Within r2SCAN meta-GGA, Ni3AuCu2Bi2 (#38) is found to have a heat of formation of 0.22 eV per atom.

Within HSE06 hybrid DFT, SrPb3Po4 (#221) is found to have a heat of formation of -0.68 eV per atom.

La4PdPt3Si4 (Cc) was studied in DFT (PBEsol), where its heat of formation equals -1.11 eV per atom.

Within r2SCAN meta-GGA, ZnHfNbC (#10) is found to have a heat of formation of -0.55 eV per atom.

GdAu2Si2 (#129) was studied in HSE06 hybrid DFT, where its heat of formation equals -0.54 eV per atom.

Ga4Sb4P5As3 (Pmm2) was studied in WC (remark: doubtful: it includes the strain energy of another functional's geometry), where its heat of formation equals 0.02 eV per atom.

Within DFT-LDA, Ni3Cu (#25) is found to have a heat of formation of 0.04 eV per atom.

TiVMn4 (#164) was studied in r2SCAN meta-GGA (remark: doubtful: it includes the strain energy of another functional's geometry), where its heat of formation equals 0.06 eV per atom.

InSbSe (#8) was studied in r2SCAN+rVV10, where its heat of formation equals -0.40 eV per atom.

C24H15F6O8PS8 (P-1) was studied in SevenNet-l3i5+D3(BJ) (machine-learned potential), where its heat of formation equals -0.52 eV per atom.

Pb3Cd2S5 (#12) was studied in DFT-LDA (remark: doubtful: it includes the strain energy of another functional's geometry), where its heat of formation equals -0.57 eV per atom.

Within DFT (PBEsol), Ce4Pt3Au (#25) is found to have a heat of formation of -0.85 eV per atom.

Within AM05, UCu2Si2 (#129) (remark: doubtful: it includes the strain energy of another functional's geometry) is found to have a heat of formation of -0.25 eV per atom.

Within SCAN, MnTaMoIr (#216) (remark: doubtful: it includes the strain energy of another functional's geometry) is found to have a heat of formation of -0.37 eV per atom.

Zr3SeTe5 (P3m1) was studied in r2SCAN+D3(BJ), where its heat of formation equals -1.14 eV per atom.

Ni2AgIn4 (R-3m) was studied in SevenNet-0 (machine-learned potential), where its heat of formation equals -0.09 eV per atom.

Cd3Mg2Se4Te (#44) was studied in DFT (PBEsol), where its heat of formation equals -0.78 eV per atom.

AgZnNbO4 (I-4) was studied in HSE06 hybrid DFT, where its heat of formation equals -1.83 eV per atom.

When Cu3Al (phase not stated) is measured, the formation enthalpy is -0.182 eV/atom (298 K). Within vdW-DF, Cu3Al (#59) (remark: doubtful: it includes the strain energy of another functional's geometry) is found to have a heat of formation of -0.13 eV per atom.

Within r2SCAN+rVV10, Ti2Ta2Ru2Co3Ni3 (#160) (remark: doubtful: it includes the strain energy of another functional's geometry) is found to have a heat of formation of -0.19 eV per atom.

Within DFT (PBEsol), LaYRu2CSi2 (#8) is found to have a heat of formation of -0.76 eV per atom.

Within PET-MAD-S 1.6 (machine-learned potential), Sn5SSe5Te4 (#156) (remark: doubtful: it includes the strain energy of another functional's geometry) is found to have a heat of formation of -0.27 eV per atom.

Al7P2As3Sb2 (R3m) was studied in MS0 (remark: doubtful: it includes the strain energy of another functional's geometry), where its heat of formation equals -0.53 eV per atom.

Within DFT (PBEsol), UGeO4 (#141) is found to have a heat of formation of -2.40 eV per atom.

SnZnSSe (#59) was studied in DFT (PBEsol), where its heat of formation equals -0.42 eV per atom.

Within r2SCAN meta-GGA, TlSeO2F (#11) is found to have a heat of formation of -1.21 eV per atom.

Within optB88-vdW, VSiCSn (Pmm2) (remark: doubtful: it includes the strain energy of another functional's geometry) is found to have a heat of formation of 0.80 eV per atom.

GaAl3N2P2 (#156) was studied in PET-MAD-S 1.6 (machine-learned potential), where its heat of formation equals -0.64 eV per atom.

Within vdW-DF-C09, BaCaAl4Se4Te4 (#21) is found to have a heat of formation of -1.07 eV per atom.

Within MACE-MPA-0 (machine-learned potential), Ga4Al3As7 (R3) is found to have a heat of formation of -0.41 eV per atom.

Na2LiRhH6 (#164) was studied in MACE-MPA-0 (machine-learned potential), where its heat of formation equals -0.43 eV per atom.

As measured, NiTe2 (P-3m1) has a formation enthalpy of -21 kcal/mol, or -0.304 eV/atom (298 K). NiTe2 (Cmcm) was studied in HSE06 hybrid DFT (remark: doubtful: it includes the strain energy of another functional's geometry), where its heat of formation equals -0.20 eV per atom.